gaseous Mg(OH)(OMe)⁻, doublet, anion of: hydroxo(methoxo)magnesium by ωB97X-D3(BJ) -> smallest magnesium–oxygen internuclear separation (central atom to ligand) 1.857 Å, longest center-to-ligand Mg–O distance 1.876 Å, θ(O–Mg–O) 126 deg
organosilicate glass (SiCOH) with 25% of its bridges as Si-CH$_2$-Si (Si$_{32}$C$_{16}$O$_{48}$H$_{32}$ model), one HCl molecule, at one cell's lowest site, centred 3.13 Å from the nearest atom of the undisturbed glass, closest contact H to O 1.82 Å by r2SCAN on r2SCAN+rVV10 geometries (remark: not checked against measurements; the glass is a bond-switching model) -> energy of solution from the gas phase (negative if energetically favourable) -0.30 eV
undercoordinated Si atom with three Si neighbours near the interface of a HfO$_2$/SiO$_2$ stack on Si(001), 0.6 Å into the Si from interface 4, the lower (001) face of Si against SiO2, total charge 0, reaction: Si-H → bare Si + H on a nearby anion by r²SCAN (remark: one path at one site in one model; the products have a lower arrangement; only H's modes are counted; the same calculation in HSE06 missed its lab check) -> ZPE correction to E$_a$,fwd with ordinary hydrogen (protium) 0.065 eV, zero-point energy contribution to the forward reaction barrier for deuterium 0.046 eV, zero-point shift of the backward barrier, protium 0.005 eV, ΔZPE‡_rev (D) 0.003 eV, ZPE(final state) − ZPE(initial state), H isotope 0.060 eV, ZPE correction to the reaction energy (D) 0.043 eV
Y + Te system (two neutral atoms in free space), lowest electronic state found, spin-unrestricted by scalar-relativistic MP2 (remark: unlike r2SCAN's) -> N$_α$ − N$_β$ at R = 1.6 Å 1
ZrO$_2$ with the monoclinic P21/c structure, La acceptors on 12.5% of the cation sublattice, O-site vacancies (3.12%) providing charge compensation, stress-free, one quasi-random Zr28La4O62 cell by HSE06 (remark: not checked against measurements) -> direction-averaged optical permittivity 4.41
pristine Co(0001), reaction C2H3O2* → C2H3O* + O* at a full inhibitor layer of acetic acid (bound by AcOH → C2H3O2* + ½ H2; 6.8 per nm²), 1.47 nm² cell by optB88-vdW//r2SCAN+rVV10 (remark: r2SCAN+rVV10 missed its lab check on layers' densities and losses; other bonds change too; the products may lie far above their lowest places) -> ΔE$_{rxn}$ (adsorbed products) 1.02 eV
amorphous WO3 with 4.1 OH per nm² (a model of tungsten's native oxide), full inhibitor layer of trimethoxy(propyl)silane (bound by Si(nPr)(OMe)3 + H* → SiC5H13O2* + CH4O), 1.46 nm² cell, 2.0 molecules per nm² by optB88-vdW//r2SCAN+rVV10 (remark: r2SCAN+rVV10 missed its lab check on layers' densities and losses; one patch of a glass that a learned potential made) -> mean ΔE$_r$ per molecule -0.93 eV, reaction energy for returning the most weakly bound molecule to the layer -0.91 eV
Hf$_{0.5}$Zr$_{0.5}$O$_2$ in the polar orthorhombic Pca2_1 structure with Ca replacing 3.12% of the cations and O vacancies on 1.56% (compensating) and 1.56% (uncompensated) of the O sites, stress-free, one quasi-random Zr16Hf15CaO62 cell, uniform polarization reversal through the tetragonal structure by r2SCAN+rVV10 -> mean anion displacement relative to the cations 0.531 Å, average effective charge carried by an anion during switching -1.98 e
a free-standing (101) film of 8 cation layers cut from polar orthorhombic (Pca21) Hf0.5Zr0.5O2, polar axis c, Hf and Zr in alternate planes, with 2 H2O taken up on each face and 1 × (H⁺ taken off on the positive face and H⁺ added on the negative face) per 37 Å² cell by r2SCAN+rVV10 (remark: not checked against measurements) -> expansion (+) or contraction (−) of the 7–8 cation layer spacing relative to bulk (numbering starts at the face the polarization points toward) -2.7 %
amorphous InZnO_x (In/Zn = 1/2), Zn atom (neighbours O at 2.04, 2.07, 2.23, 2.29 and 2.39 Å; H at 1.71 Å; nearest metal Zn at 2.74 Å; 1.71 Å from the defect) at an O vacancy holding two H (charge 0; as two H on metals; the missing O was bonded to 2 In and 2 Zn; nearest metals Zn at 1.9 Å, In at 2.1 Å, In at 2.2 Å, Zn at 3.0 Å and Zn at 3.3 Å) by r2SCAN ΔSCF (remark: not checked against measurements; a learned potential made the glass) -> ΔBE(Zn 2p) relative to the Zn mean in the defect-free film -0.22 eV
Al$_2$O$_3$ (amorphous, bare surface), surface O atom (bonded to H and 2 Al; donating an H bond to O; 0.2 Å below the adsorbate-free surface's top heavy atom) beside reacted H2O (split into OH (on Al) and H (on O)), coverage 0.90 per nm² by r2SCAN on r2SCAN+rVV10 geometries (remark: one small patch, and a learned potential made the glass; other products may be lower) -> ground-state Bader charge of O -1.55 e, Bader charge on core-ionised O, counting the hole's positive charge -0.89 e
P_S defect in a free-standing 1T-ZrS$_2$ monolayer by r2SCAN+rVV10 + spin-orbit coupling (remark: one charge is never the lowest in HSE06 (negative U); such values missed their lab check) -> trap level E$_t$ − E$_v$ (+1/0) 0.56 eV, donor ionization energy (+1/0) 0.93 eV, defect level ε(+1/0) with respect to the vacuum level -6.20 eV, acceptor ionization energy (0/-1) 0.42 eV, trap depth E$_c$ − E$_t$ (0/-1) 1.07 eV, defect level ε(0/-1) with respect to the vacuum level -6.33 eV
the second transition state in the aqueous cleavage of the Sc-O bond of Sc(OH)2(H2O)-OSc(OH)2(H2O) (a cluster model of Sc2O3) by F⁻, 3 further explicit waters, etchant at 1 mol/L, a path on which the metal first binds the new group; at this point: Sc-O breaks by ωB97M-V/SMD//B3LYP-D4 -> Wiberg bond order between the central Sc and the leaving O 0.07, q$_{IAO}$(central Sc) 1.40 e, IAO-derived partial atomic charge on the O being displaced -0.90 e
N on O's site in amorphous In-Ga-Zn oxide (In:Ga:Zn = 3:2:1), at an O site originally bonded to Ga at 1.85 Å, Ga at 1.97 Å, In at 2.25 Å, In at 2.63 Å by HSE06 (relaxed in HSE06) (remark: a learned potential made the glass; not checked against measurements, and a related check on crystals missed; one site in one model; includes a lasting rearrangement of the glass) -> effective two-electron correlation energy (U_eff) -0.05 eV
gas-phase reaction CuCl(CNMe) → CuCl + CNMe, CNMe: methyl isocyanide by a collision-limit estimate on PBE0-D3(BJ) (remark: not checked against measurements) -> upper limit of log10 k∞ (k∞ in s⁻¹) at 200 °C -6.7, upper limit of log10 k∞ (k∞ in s⁻¹) at 300 °C -2.4, upper limit of log10 k∞ (k∞ in s⁻¹) at 400 °C 0.6
zinc blende aluminum phosphide, $\mathrm{H_{i}}$ by r2SCAN with HSE06 band edges -> trap level E$_t$ − E$_v$ (+1/-1) 1.40 eV, trap depth E$_c$ − E$_t$ (+1/-1) 0.89 eV
GaP (F-43m), Si on Ga's site at the coherent twin boundary on (111), a rotation twin, charge +1 by HSE06 on r2SCAN geometries (VASP) (remark: not checked against measurements; uncertain by about 0.005 eV from the potential step across the fault) -> dopant segregation energy at the site closest to the fault plane, taken from the side of the polar fault with the lower dopant energy, negative values meaning segregation is favored 0.017 eV, minimum segregation energy over sites near the planar fault, for the side of the polar fault on which the defect has the lower energy, negative if bound to the fault -0.012 eV
pristine (100) surface of TiN, HCOOH adsorbed, 1.16 nm² cell by r2SCAN+rVV10 -> Δμ$_z$ of the cell on adsorption, with z along the outward normal and positive meaning positive end outward 0.06 e Å, work function change upon adsorption -0.11 eV, zero-point energy correction to the adsorption energy -0.03 eV, adsorption entropy ΔS$_{ads}$ at 250 °C and 1 bar, harmonic approximation -169 J/(mol K)
rutile TiO2 with 2 Al for Ti and 1 O vacancy in 16 formula units, lowest arrangement found, (101) film strained 50% of the way to the lattice of MoO2, space group P1, the ideal rutile cell's axes by r2SCAN+rVV10 (remark: not checked against measurements; the rutile cell can't hold a distortion that may lower it; for one orientation of the dopants; the cell is polar, so this may be a frozen ferroelectric's response; undoped rutile TiO2 comes out much too soft; includes local shifts around the defects) -> P$_{ionic}$ from formal oxidation states 7.8 μC/cm2
pristine Ir(111), reaction MoO2Cl2 → MoO2Cl* + Cl*, 1.02 nm² cell by r2SCAN+rVV10 -> net Bader charge of the reacting Ir atom at the TS -0.30 e, net Bader charge of the reacting Mo atom at the TS 2.07 e, net Bader charge of the reacting Cl atom at the TS -0.42 e
bare Cu(111) surface, adsorbed atomic Cl, coverage 1.14 per nm² by r2SCAN on r2SCAN+rVV10 geometries -> work function after adsorption 4.95 eV
F on O's site in amorphous In-Ga-Zn oxide (In:Ga:Zn = 4:2:3), mean over sites by r²SCAN (remark: a learned potential made the glass; not checked against measurements; the sites that gave a value needn't be typical) -> reaction energy for filling the oxygen vacancy with ½F$_2$ (charge state +2 → +1, Fermi level at the CBM, negative if favorable) -4.34 eV
one Li atom on free-standing pristine graphene, at 6% biaxial tension, where it lands by r2SCAN+rVV10 -> net Bader charge of Li 0.92 e, shortest lithium–carbon distance 2.28 Å
the reaction Si2H6* → 2 SiH3* on Ni/Si-terminated NiSi(111) by r2SCAN+rVV10//rev-vdW-DF2 (remark: not checked against measurements) -> surface reaction energy ΔE, each adsorbate in its own cell -1.47 eV